PBEsol+DMFT gives orthorhombic Ga2Cu4AgLiS8 [Amm2] a theoretical band-gap energy of 0.00 eV.
GGA-PBEsol predicts that Ag substituting for Li in Li3LaNb4O12 [Im-3] (1 in 6) has a D(E) averaged from about 0.4 eV below to about 0.4 eV above EF of 0.197 states/eV per atom.
r²SCAN predicts that a substitutional indium impurity at the zinc site (In_Zn) (next to 2 Cu, 4 Ir and 6 Zn) in tetragonal Zn5CuIr2 [I4/mmm] (1/20 substitution) has a D(E) averaged from about 0.4 eV below to about 0.4 eV above EF of 0.346 states/eV per atom.
r²SCAN predicts that a neutral nitrogen vacancy (V_N) (next to 2 Al, 1 In and 3 Sc) in monoclinic AlInSc4N6 [Pm] (24-atom cell, μi = μi(pure element)) has a defect formation enthalpy ΔHf of 3.42 eV.
HSE predicts that a (110) slab of M-type gadolinium tantalate [C2/c] (4.8 Å thin film) has a theoretical band-gap energy of 4.88 eV.
r²SCAN gives rhombohedral InSc3C [R-3m] a lattice parameter along the a axis of 6.424 Å and a c of 7.869 Å.
DFT-LDA predicts that a 2D form of monoclinic BiSc2SbTe6 [Pm] (number of layers: 1) (remark: doubtful: it includes the strain energy of another functional's geometry) has a formation enthalpy of -0.60 eV atom⁻¹.
GGA-PBEsol gives a (110) slab of tetragonal Ru3Sc4Si [P4/mmm] (4.6 Å thin film) a D(E) averaged from about 0.2 eV below to about 0.2 eV above EF of 0.954 states/eV per atom.
r²SCAN predicts that neutral nitrogen on the carbon site (N_C) in trigonal TiHf2CN2 [P-3m1] (24-atom supercell) has a mean outward NN displacement Δr around the defect of 0.014 Å and a displacement d_max of the most displaced host atom of 0.017 Å.
HSE gives a substitutional tin impurity at the antimony site (Sn_Sb) in tetragonal CuSbAs2 [I-42d] (1/8 substitution) a D(E) averaged from about 0.4 eV below to about 0.4 eV above EF of 0.132 states/eV per atom.
PET-OMat-S (machine-learned potential) predicts that a (110) slab of tetragonal Co4Ir [I4/m] (7.9 Å thin film) has a γ_surf of 2.58 J/m^2.
vdW-DF-cx predicts that orthorhombic Zn6Rh3Ta2Hf [Cmm2] has a D(E) averaged from about 0.4 eV below to about 0.4 eV above EF of 0.506 states/eV per atom.
r²SCAN gives a neutral Ti-on-Al antisite (11-fold site) in TiIrAl5 [P4/mmm] (28-atom cell) a D(E) averaged from about 0.4 eV below to about 0.4 eV above EF of 0.416 states/eV per atom.
GGA-PBEsol predicts that a substitutional iridium impurity at the vanadium site (Ir_V) in orthorhombic VTaO5 [Pnma] (1/4 substitution) (remark: doubtful) has a theoretical largest spacing between adjacent energy levels near the Fermi level of 1.023 eV.
r²SCAN gives a substitutional fluorine impurity at the oxygen site (F_O) in monoclinic LiNO3 (lithium nitrate) [C2/c] (1/18 substitution) a total magnetic moment per cell of 1 Bohr magnetons and a largest single-site spin moment (m_max) of 0.344 Bohr magnetons.
r²SCAN gives cubic FeRuBa2O6 [Fm-3m] (remark: not the ground state) a D(E) averaged from about 0.4 eV below to about 0.4 eV above EF of 0.276 states/eV per atom, a near-EF spin polarization of 70.54 % and a largest single-site spin moment (m_max) of 4.025 Bohr magnetons.
GAM gives a (001) slab of monoclinic K2TeSe3 [P2_1/c] (18.8 Å thin film) (remark: doubtful: it includes the strain energy of another functional's geometry) a γ_surf of 0.12 J/m^2.
HISS gives the (001) surface of Mg5Pt2 [C2/c] (7.5 Å film) a WF of 3.90 eV.
TM predicts that a neutral N vacancy (site 2 of 3) in Al2B4N5As [R3] (48-atom cell, from the pure elements) (remark: doubtful: it includes the strain energy of another functional's geometry) has a defect formation enthalpy ΔHf of 4.67 eV.
GGA-PBEsol predicts that a (001) slab of cubic AlW4Se8 [F-43m] (15.2 Å thin film) has a theoretical band-gap energy of 0.00 eV.
r2SCAN+SOC predicts that monoclinic MoTaS4 [Pc] (remark: doubtful: it includes the strain energy of another functional's geometry) has a formation enthalpy of -1.10 eV atom⁻¹.
MACE-MPA-0 (machine-learned potential) predicts that Cd substituting for In (site 1 of 5) in Cu11In9 [P2/m] (1 in 18) has an energy of substitution of -0.14 eV.
DFT-LDA gives a 2D form of tetragonal CaHI (calcium hydride iodide) [P4/nmm] (2 monolayers) an electron affinity (EA) of 3.16 eV.
r2SCAN+SOC gives a substitutional cadmium impurity at the tin site (Cd_Sn) (10-fold site) in trigonal Sn2PdAu3In3 [P3m1] (1/8 substitution) (remark: doubtful: it includes the strain energy of another functional's geometry) an energy of substitution of -0.26 eV.
PET-OMat-S (machine-learned potential) gives monoclinic NiLa2 [C2/m] a cell volume per atom of 27.7 Å3/atom.
DFT-LDA gives tetragonal Al3Cu2Ni [P4/mmm] a D(E) averaged from about 0.2 eV below to about 0.2 eV above EF of 0.229 states/eV per atom.
In the lab, WTe2 (Pmn21) shows a formation enthalpy of -38 kJ/mol, or -0.131 eV/atom (single crystal, 298.15 K, fluorine combustion calorimetry). rVV10 predicts that WTe2 [Pmn21] has a formation enthalpy of -0.01 eV atom⁻¹.
r2SCAN+rVV10 gives Zn5S2Te3 [I-4m2] an electron effective mass m* of 0.14 mₑ.
rev-vdW-DF2 gives a sheet of AlGeTe3 [Cmc21] (2 layers) an energy of cleavage of 0.30 J/m^2.
LAK gives a neutral Se-on-Mo antisite in W2MoSe2Te4 [P-6m2] (36-atom cell) (remark: doubtful) a total magnetic moment per cell of 0.319 Bohr magnetons and a largest single-site spin moment (m_max) of 0.646 Bohr magnetons.
PET-MAD-S 1.6 (machine-learned potential) gives a (010) slab of monoclinic Sc7Y3 [C2/m] (9.4 Å thin film) a γ_surf of 1.16 J/m^2.
r²SCAN gives neutral hafnium on the zirconium site (Hf_Zr) (site 1 of 5) in rhombohedral NbZr5HfN7 [R3m] (42-atom supercell) a D(E) averaged from about 0.4 eV below to about 0.4 eV above EF of 0.323 states/eV per atom.